First-principles data

roquesite (copper indium disulfide), Cr at the In position (Cr_In), 1 of 8 replaced by DFT (r2SCAN) => net spin moment of the cell 3 μB, largest spin moment on one atom 3.177 μB
ordered KTa₀.₅Nb₀.₅O₃ in Cm, no. 8, Ti at the Nb position (Ti_Nb), 1 of 4 replaced by N12 (remark: doubtful: the moment doesn't fit the electron count, so bands are partly filled on this k-mesh) => net spin moment of the cell 0.640 μB, largest spin moment on one atom 0.055 μB
RbMgIrCl6 in P312, neutral H interstitial, 27-atom cell by DFT-PBEsol => net spin moment of the cell 1 μB
CsNbCl6 in R-3m, Hf substituting for Nb, 1 in 4 by SCAN+rVV10 => net spin moment of the cell 0.998 μB, largest spin moment on one atom 0.098 μB
fergusonite yttrium orthoniobate, Se at the Nb position (Se_Nb), 1 of 4 replaced by TPSS => net spin moment of the cell 1 μB, largest spin moment on one atom 0.230 μB
TiSn3S8 in P-3m1, Br substituting for S (site 3 of 4), 1 in 24 by DFT (r2SCAN) (remark: doubtful: the moment doesn't fit the electron count, so bands are partly filled on this k-mesh) => net spin moment of the cell 0.625 μB, largest spin moment on one atom 0.093 μB
K2Li2PbO4 in C2/m, neutral K vacancy, 27-atom cell by PBEsol+SOC => net spin moment of the cell 1 μB, largest spin moment on one atom 0.328 μB, largest orbital moment on one atom, in size 0.002 μB
Rh2O3(II)-type diiron trioxide, P at the O position (P_O) (site 1 of 2), 1 of 24 replaced by DFT (r2SCAN) (remark: doubtful: the run may have ended in a false, metastable or unconverged electronic or spin state) => net spin moment of the cell 65 μB
perovskite zinc metagermanate in Pnma, no. 62, Co at the Ge position (Co_Ge), 1 of 8 replaced by DFT (r2SCAN) (remark: doubtful: the run may have ended in a false, metastable or unconverged electronic or spin state) => net spin moment of the cell 5 μB, largest spin moment on one atom 3.200 μB
rubidium potassium niobium oxide Rb₂KNbO₄ in I4̄2m, no. 121, Ba at the K position (Ba_K), 1 of 4 replaced by DFT-PBEsol (remark: doubtful) => net spin moment of the cell 0.185 μB, largest spin moment on one atom 0.013 μB
Sb₂Se₂Te in R3m, no. 160, Re at the Sb position (Re_Sb) (next to 6 Se), with 12.5% rhenium by rVV10 => net spin moment of the cell 2 μB, largest spin moment on one atom 1.134 μB
NbVO5 in Pnma, Hf substituting for V, 1 in 4 by HLE16 (remark: doubtful: the moment doesn't fit the electron count, so bands are partly filled on this k-mesh) => net spin moment of the cell 0.609 μB, largest spin moment on one atom 0.235 μB